Al$_{3}$NiRu in No. 107, neutral Va$_{Ru}$ defect, 25-atom supercell, referenced to the pure elements / PBE (remark: doubtful: it includes the strain energy of another functional's geometry) / formation energy 1.9 eV
Zn$_{3}$Hg$_{3}$Se$_{5}$Te in No. 156, neutral Va$_{Hg}$ defect (next to 1 Se and 3 Te), 36-atom supercell, referenced to the pure elements / PET-OMat-S+D3(BJ) (machine-learned potential) / formation energy 0.0 eV
MoWSeTe$_{3}$ in No. 156, neutral O$_{i}$ defect, 24-atom supercell, referenced to the pure elements / rev-vdW-DF2 / formation energy -0.9 eV
AlGaSb$_{2}$ in No. 156, neutral Va$_{Sb}$ defect (next to 1 Al and 3 Ga), 36-atom supercell, referenced to the pure elements / PBEsol (remark: doubtful) / formation energy 2.7 eV
BiRh$_{4}$ZrLi$_{2}$ in No. 166, neutral Li$_{Rh}$ defect (14-fold site), 32-atom supercell, referenced to the pure elements / PET-MAD-S 1.6 (machine-learned potential) / formation energy 0.1 eV
monoclinic ordered In$_{0.5}$Ga$_{0.25}$Al$_{0.25}$N in Pm, neutral N monovacancy (V$_{\mathrm{N}}$) (next to 1 Ga and 3 In), 32-site supercell, all Δμ = 0 relative to the elemental phases / PBE / formation energy 1.5 eV
GeSi$_{4}$ in No. 8, neutral Va$_{Si}$ defect (site 4 of 8), 30-site supercell, μ_Ge at the Ge-rich limit / SevenNet-0 (machine-learned potential) / formation energy 1.4 eV
VTiHf$_{2}$O$_{8}$ in No. 6, neutral Va$_{O}$ defect (site 6 of 8), 24-atom supercell, referenced to the pure elements / PBE (remark: doubtful) / formation energy 5.7 eV
Al$_{3}$YO$_{6}$ in No. 146, neutral Va$_{Al}$ defect (site 2 of 3), 40-atom supercell, referenced to the pure elements / revTPSS (remark: doubtful: it includes the strain energy of another functional's geometry) / formation energy 11.3 eV
MgZn5O6 in P3m1, neutral O vacancy (site 6 of 6), 36-atom cell, from the pure elements / PBEsol (remark: doubtful: it includes the strain energy of another functional's geometry) / formation energy 5.4 eV
Al$_{3}$Ru$_{2}$ in No. 139, neutral Al$_{Ru}$ defect, 25-site supercell, μ_Al at the Al-rich limit / SevenNet-0 (machine-learned potential) / formation energy -1.4 eV
Al$_{2}$InN$_{2}$P in No. 156, neutral Va$_{N}$ defect (next to 3 Al and 1 In), 24-atom supercell, referenced to the pure elements / LAK (remark: doubtful: it includes the strain energy of another functional's geometry) / formation energy 3.5 eV
Na2Re2AsP in P4mm, neutral As vacancy, under +3% of biaxial strain in the (001) plane, 24-atom cell, from the pure elements / PET-OMAD-S (machine-learned potential) / formation energy 3.3 eV
BiSbSTe$_{2}$, neutral Va$_{S}$ defect (next to 2 Bi and 4 Sb) in a sheet, 20-atom supercell, referenced to the pure elements / SevenNet-0 (machine-learned potential) / formation energy 1.1 eV
Pd2Si in Pnma, neutral Pd vacancy (4-fold site), 24-atom cell, Pd-rich / PET-OMat-S (machine-learned potential) / formation energy 1.7 eV
CuAl7 in C2/m, neutral Cu-on-Al antisite (site 2 of 4), 24-atom cell, Al-rich / PBEsol / formation energy 0.2 eV
AlGaPAs in No. 25, neutral As$_{i}$ defect, 32-atom supercell, referenced to the pure elements / LDA (remark: doubtful: it includes the strain energy of another functional's geometry) / formation energy 3.3 eV
SnTiSe$_{4}$ in No. 156, neutral Sn$_{i}$ defect, 24-atom supercell, referenced to the pure elements / PBE+D3(BJ) / formation energy 0.3 eV
GeSiCSn in No. 6, neutral Va$_{Si}$ defect (next to 4 Ge), 24-atom supercell, referenced to the pure elements / r²SCAN / formation energy 0.6 eV
Pt$_{3}$TiSSe$_{7}$ in No. 6, neutral Va$_{Pt}$ defect (next to 2 S and 4 Se), 24-atom supercell, referenced to the pure elements / PBE (remark: doubtful: it includes the strain energy of another functional's geometry) / formation energy 2.7 eV
Sb4SeTe5 in P-1, neutral Se-on-Te antisite (site 1 of 3), 30-atom cell, from the pure elements / MACE-MPA-0 (machine-learned potential) / formation energy -0.1 eV
Ga$_{4}$CdMgO$_{8}$ in No. 216, neutral Va$_{O}$ defect (next to 1 Cd and 3 Ga), 28-atom supercell, referenced to the pure elements / SevenNet-l3i5 (machine-learned potential) / formation energy 4.1 eV
C14 Laves phase Ru$_{2}$Zr, neutral Va$_{Ru}$ defect (site 2 of 2), 36-site supercell, μ_Ru at the Ru-rich limit / revPBE (remark: doubtful: it includes the strain energy of another functional's geometry) / formation energy 2.3 eV
BaHfO2S in P4mm, neutral Hf interstitial, 30-atom cell, from the pure elements / PBE (remark: doubtful: it includes the strain energy of another functional's geometry) / formation energy 3.3 eV